interface of β-(AlxGa1−x)2O3 (x = 0.125) with β-AlGaO3, coherently strained to (001)-oriented β-Al1.25Ga0.75O3
functional: a dielectric-dependent hybrid + SOC
electron barrier from the first layer into the second: 0.807 eV
computed first layer's gap: 5.494 eV
computed second layer's gap: 6.410 eV